Computed values

Ce-substituted Pca2₁ HfO2, 6.25% of cation sites, clamped to the polar phase's (001) plane at -1% biaxial strain, in its own lowest orientation, one quasi-random Hf30Ce2O64 cell by r²SCAN+rVV10 -> effective coordination number (ECN) of Ce 6.7, average length of bonds to Ce 2.252 Å, effective coordination number (ECN) of Hf 6.8, average length of bonds to Hf 2.126 Å, effective coordination number (ECN) of O 3.4, average length of bonds to O 2.130 Å